According to scalar-relativistic r2SCAN, an isolated pair of neutral Be and P atoms (lowest electronic state found, positive if the P end is positive) has a μ at 0.3 Å separation of 0.05 D, a μ at 0.35 Å separation of 0.29 D, a μ at 0.4 Å separation of 0.47 D, a μ at 0.45 Å separation of 0.58 D, a μ at 0.5 Å separation of 0.65 D and a μ at 0.6 Å separation of 0.73 D.
At the transition-state theory on rev-vdW-DF2//r2SCAN+rVV10 level, the reaction Si2H6(g) → Si2H5* + H* (dissociative adsorption) at the two atoms of one dimer (bare Si and bare Si) on clean Si(001)-(2×1) surface with a nearby Sb atom in the nearest equivalent top site without a bond to the reaction site (slab model with a 2.36 nm² lateral cell) (remark: r2SCAN+rVV10 missed its lab check on barriers) shows a log10 k (s⁻¹) for barrier crossing from the adsorbed state, 800 °C of 10.5 and a log10 k (s⁻¹) for barrier crossing from the adsorbed state, 1000 °C of 10.6.
At the LAK level, La_Ti in a stack of (001)-oriented m-HfO₂ between (001)-oriented Ti₃AlC electrodes (on a site coordinated to 4 Al + 1 C + 1 O in the electrode plane adjoining interface 1, at an areal concentration of 7.5×10¹³ cm⁻²) (remark: one site in one model) shows a charge state of the La atom by Bader charge partitioning of 1.33 e.
At the CCSD(T)//ωB97X-D3(BJ) level, the gas-phase dissociative ionization e⁻ + InMe(iBu) → In(iBu) + CH3⁺ + 2 e⁻ (remark: not checked against measurements) shows a thermochemical threshold at 0 K of 10.90 eV.
According to harmonic transition-state theory on optB88-vdW//rev-vdW-DF2, the reaction Zn(C2H5)Cl* → Zn(C2H5)* + Cl* on Ni(111) (remark: the same calculation in rev-vdW-DF2 missed its lab check on barriers; no saddle, as the path falls straight to the products; a reactant or product has no intact minimum) has a log10 of the site-normalized backward rate constant in s⁻¹ at unit coverages, 300 °C of 9.7.
At the optB88-vdW//r2SCAN+rVV10 level, the reaction N-H* + Ge2H6 → N-GeH2(GeH3)* + H2 on amorphous Si₂N₂O surface model with NH₂, OH and NH groups at respective areal densities of 1.7, 3.4 and 3.4 nm⁻² (1.18 nm² of surface per supercell) (remark: not checked against measurements; its edge-sharing tetrahedra may be unusually reactive; one patch of a glass that a learned potential made; the slab has a lower form) shows an energy of the adsorbed products relative to the separated reactants of -0.14 eV and an energy of the separated products relative to the separated reactants of -0.16 eV.
At the r2SCAN+rVV10//rev-vdW-DF2 level, the reaction AlCl* + H* → Al* + HCl* on Al/Ni-terminated NiAl(110) (remark: the same calculation in rev-vdW-DF2 missed its lab check; the top lies below the separated reactants or products) shows an E_act vs. separately adsorbed reactants of 2.53 eV.
According to PBEsol, the polar Pca2₁ phase of ZrO₂ doped with N on 3.12% of anion sites and compensated by vacancies on 1.56% of O sites ((001) film, ε_biaxial = 0%, Zr₃₂O₆₁N₂ per cell) (remark: not checked against measurements) has an a lattice parameter of 5.252 Å, a unit-cell parameter b of 5.054 Å and a lattice parameter c of 5.089 Å.
According to r2SCAN+rVV10//rev-vdW-DF2, AlI adsorbed on the Al/Ir termination of IrAl(110) (remark: the same calculation in rev-vdW-DF2 missed its lab check) has an adsorption energy E_ads (negative = bound) of -3.99 eV and a formation energy referenced to solid Al and gas-phase HI and H₂ of -3.14 eV.
At the r2SCAN + one-dimensional multiphonon theory with HSE06 coupling level, Pt substituting for Si in 4H-silicon carbide (hexagonal Si site, spin moment 2 μB in charge state 0 and 3 μB in charge state -1) (remark: the spin is unsure; other routes probably dominate; such values missed their lab check badly, and real capture can be far faster) shows an electron capture cross section by direct multiphonon emission at 300 K for the defect in charge state 0 of 1.6e-19 cm².
At the HSE06 on r2SCAN+rVV10 geometries level, Y,Si-codoped m-HfO₂ (P21/c), 12.5% Y and 6.25% Si per cation site, compensating V_O on 3.12% of O sites (stress-free, Hf₂₆Y₄Si₂O₆₂ SQS supercell, one configuration) (remark: not checked against measurements; the polar phase is strongly distorted) shows an energy relative to the polar o-phase (Pca2_1) of -30.2 meV per formula unit.
According to PBEsol, Ta at the coincidence boundary between Ru (0001) and 3C-SiC (111) terminated by Si (one solute atom per 0.76 nm², with SiC strained 1.4% and 1.4% to fit a 4:3 surface-cell match at 30° rotation) (remark: the same calculation in r2SCAN missed its lab check; an idealized interface, with no sites tried inside the SiC; a lower, rearranged form on a fracture surface isn't counted; includes a transfer of charge that parted faces wouldn't have) has an effect of solute on work of separation, per solute atom, Rice-Wang (positive = cohesion-enhancing, negative = embrittling), SiC-side fracture surface carrying the solute of 2.95 eV.